{"formula": "freestanding HfO2 membrane with (111) faces and 5 cation layers, derived from the polar oIII polymorph (Pca2_1)", "case": "polar axis c, at -1.5% biaxial strain, with 1 × (OH⁻ added on the positive face and H⁺ added on the negative face) per 44 Å² cell", "xc": "one-shot HSE06 on r2SCAN+rVV10 orbitals and geometries", "remark": "this method missed its lab check; sensitive to the arrangement of H; the k-mesh can miss a band edge", "ionization energy from the bulk VBM at the positive polar surface [eV]": 7.71, "ionization energy (IE) from the bulk VBM at the face with negative polarization charge [eV]": 7.40}
{"formula": "OOH(ads) → O2(ads) + H(ads) on the Rh(111) surface", "xc": "RPBE//rev-vdW-DF2", "remark": "a bond is so stretched that an adsorbate may be little more than its pieces; the barrier may be far too high, as the path may not begin at the reactant's lowest pose; only an estimate, as no saddle converged", "forward activation barrier from the adsorbed reactant [eV]": 0.58}
{"formula": "F solutes at the symmetric Σ11 (113)[1-10] tilt boundary in fcc Ir", "case": "substituting for Ir, 1.17 solute atoms per nm²", "xc": "r2SCAN + Landauer transport", "remark": "this method missed its lab check on pure metals' clean boundaries", "excess specific resistance relative to the clean boundary [fΩ m²]": 0.080, "area-specific resistance [fΩ m²]": 0.366, "mean electron reflectivity [%]": 42.7, "Landauer–Büttiker conductance per unit area [×10¹⁵ S/m²]": 1.166}
{"formula": "the reaction AlH(Cp)* → Al(Cp)* + H* on Al-terminated Al3Ti(110)", "xc": "optB88-vdW//rev-vdW-DF2", "remark": "the same calculation in rev-vdW-DF2 missed its lab check", "forward activation barrier from the adsorbed reactant [eV]": 0.42}
{"formula": "single gas-phase pair of neutral Ca and V atoms", "case": "lowest electronic state found, relative to the separate atoms", "xc": "scalar-relativistic MP2", "remark": "not checked against measurements", "interaction energy at a separation of 0.7 Å [eV]": 306.6, "interaction energy at a separation of 0.8 Å [eV]": 178.3, "interaction energy at a separation of 0.9 Å [eV]": 112.5, "interaction energy at a separation of 1 Å [eV]": 73.85, "interaction energy at a separation of 1.1 Å [eV]": 47.60, "interaction energy at a separation of 1.2 Å [eV]": 30.73}
{"formula": "O vacancy next to 2 substitutional N on 2 neighboring O sites, near the interface of amorphous HfO2 on amorphous In2O3", "case": "0.0 Å into the amorphous HfO2 from interface 1", "xc": "HISS", "remark": "one site in one model; a lower structure may be missing; includes a wider rearrangement of the stack; an unsure charge correction; not checked against measurements", "ΔE_pass vs. gas-phase N2 and O2 molecules, negative if exothermic, E_F at the mid-gap of a-In2O3 [eV]": 5.80}
{"formula": "w-AlN:Sc with Sc at 16.7% of cation sites", "case": "(0001) film at +3% biaxial strain, one quasi-random Al40Sc8N48 cell, lowest unconstrained path found for polarization reversal in 48 formula units", "xc": "r2SCAN", "remark": "not checked against measurements", "ferroelectric switching barrier [meV per formula unit]": 58.7}
{"formula": "self-standing TiO2(111) film of 4 cationic layers derived from the bulk brookite structure", "case": "indexed on a 9.2 × 5.4 × 5.1 Å cell, bare", "xc": "r2SCAN+rVV10", "remark": "not checked against measurements", "surface stress along the 7.47 Å cell edge (tensile positive) [N/m]": 0.75, "diagonal component of the surface stress tensor perpendicular to the 7.47 Å lattice vector (tension taken as positive) [N/m]": -0.31, "surface shear stress magnitude along the 7.47 Å cell vector [N/m]": 0.23}
{"formula": "amorphous In-Ga-Zn oxide (In:Ga:Zn = 1:1:4)", "case": "In atom (neighbours O at 2.01, 2.08, 2.10 and 2.24 Å; nearest metal Zn at 3.12 Å; 2.66 Å from the defect) at an O vacancy (charge +2; the missing O was bonded to 1 In, 1 Ga and 2 Zn; nearest metals Ga at 2.0 Å, Zn at 2.1 Å, Zn at 2.6 Å, In at 2.7 Å and Zn at 3.2 Å)", "xc": "HSE06 ΔSCF on r2SCAN geometries", "remark": "not checked against measurements; a learned potential made the glass; includes a lasting rearrangement of the glass; without the cell's charged background, about 0.2 eV higher per unit of positive charge", "ΔBE(In 3d) relative to the In mean in the defect-free film [eV]": 0.43}
{"formula": "rutile TiO2", "case": "(101) film strained 50% of the way to the lattice of SnO2, space group P1, the ideal rutile cell's axes, single domain at 0 K and fixed strain", "xc": "LDA", "remark": "the same calculation in r2SCAN+rVV10 missed its lab check; its symmetry isn't settled; undoped rutile TiO2 comes out much too soft", "mean static relative permittivity": 424, "out-of-plane static κ": 357, "ε_a(0)": 297, "static relative permittivity along the b axis": 218, "static relative permittivity along the c axis": 760}
{"formula": "amorphous In-Ga-Zn-O (In:Ga:Zn = 3:1:2)", "case": "In atom (bonded to 5 O; 3.76 Å from the defect) at an O vacancy holding one H (charge +1; as H on metal; the missing O was bonded to 2 In and 1 Ga; nearest metals In at 2.0 Å, In at 2.4 Å, Ga at 2.4 Å, Ga at 3.2 Å and Zn at 3.5 Å)", "xc": "LAK on r2SCAN geometries", "remark": "such values missed their lab check, which had only other elements; a learned potential made the glass", "¹¹⁵In NQCC (C_Q) [MHz]": -322}
{"formula": "tantalum carbide (TaC)", "sg": "Fm-3m, cubic", "case": "1/2[110](001) slip", "xc": "LDA on r2SCAN geometries", "remark": "not checked against measurements", "γ_us (normal relaxation only) [mJ/m²]": 2642}